crystal & space group & case & method & result \\
\hline
Pd$_{5}$PtSn$_{8}$ & P2/m & +1.2% shear deformation between [001] and [010] & SevenNet-l3i5 (machine-learned potential) & strain energy E$_{s}$ 0.199 meV per atom; shear component of the stress tensor 0.244 GPa \\
NaSrRhF6 & No. 149 & (0001) biaxial strain, ε_∥ = +2.4%, ε_⊥ = 0 & r²SCAN & strain energy E$_{s}$ 5.687 meV per atom; mean in-plane stress σ$_{∥}$ (positive = tensile) 2.956 GPa \\
AlB2-type manganese diboride & P6/mmm & +1.12% shear deformation between [1$\bar{1}$00] and [0001] & MACE-MPA-0 (machine-learned potential) & strain energy E$_{s}$ 0.537 meV per atom; shear component of the stress tensor 2.149 GPa \\
K4Ta3NbO12 & Im-3m & +2% biaxial strain in the (111) plane, other dimensions held & r2SCAN-L & strain energy E$_{s}$ 13.06 meV per atom; mean in-plane stress σ$_{∥}$ (positive = tensile) 8.491 GPa \\